Crystal	Space group	Theory	Lightness in the CIE L*a*b* color space	Colour parameter a*	b*	C* (CIELAB color)
Rh2HfGe	I4/mmm	r2SCAN meta-GGA	78	1	0.00	1